Simulation summary

Formula, Symmetry, Functional, Remark, Energy relative to the composition-weighted average of IrAg and PtAg in their P-6m2 forms [meV/atom]
Ag2PtIr, "Pmm2, orthorhombic", revPBE, doubtful: it includes the strain energy of another functional's geometry, 24.56